DFT results

1. Zn₂BeO₃ [Imm2, No. 44]: r²SCAN rms vibrational amplitude of zinc along a single axis at T = 298 K 0.079 Å, rms vibrational amplitude of beryllium along a single axis at T = 298 K 0.078 Å, rms vibrational amplitude of oxygen along a single axis at T = 298 K 0.074 Å
2. OsSbS [P21/c]: r²SCAN rms vibrational amplitude of osmium along a single axis at T = 298 K 0.049 Å, rms vibrational amplitude of antimony along a single axis at T = 298 K 0.057 Å, rms vibrational amplitude of sulfur along a single axis at T = 298 K 0.059 Å
3. TiPN₃ [Amm2, No. 38]: r²SCAN rms vibrational amplitude of titanium along a single axis at T = 298 K 0.067 Å, rms vibrational amplitude of phosphorus along a single axis at T = 298 K 0.060 Å, rms vibrational amplitude of nitrogen along a single axis at T = 298 K 0.085 Å
4. BaCuO₂(O₂) [P-1, No. 2]: r²SCAN rms vibrational amplitude of barium along a single axis at T = 298 K 0.104 Å, rms vibrational amplitude of copper along a single axis at T = 298 K 0.101 Å, rms vibrational amplitude of oxygen along a single axis at T = 298 K 0.125 Å
5. MnPd₂ [Pnma, No. 62]: r²SCAN rms vibrational amplitude of manganese along a single axis at T = 298 K 0.081 Å, rms vibrational amplitude of palladium along a single axis at T = 298 K 0.076 Å
6. M'-holmium tantalate: r²SCAN rms vibrational amplitude of holmium along a single axis at T = 298 K 0.061 Å, rms vibrational amplitude of tantalum along a single axis at T = 298 K 0.055 Å, rms vibrational amplitude of oxygen along a single axis at T = 298 K 0.075 Å
7. pyrochlore indium disilicate: r²SCAN rms vibrational amplitude of indium along a single axis at T = 298 K 0.080 Å, rms vibrational amplitude of silicon along a single axis at T = 298 K 0.054 Å, rms vibrational amplitude of oxygen along a single axis at T = 298 K 0.065 Å
8. Ca₄PtO₆ [R-3c, No. 167]: r²SCAN rms vibrational amplitude of calcium along a single axis at T = 298 K 0.081 Å, rms vibrational amplitude of platinum along a single axis at T = 298 K 0.055 Å, rms vibrational amplitude of oxygen along a single axis at T = 298 K 0.087 Å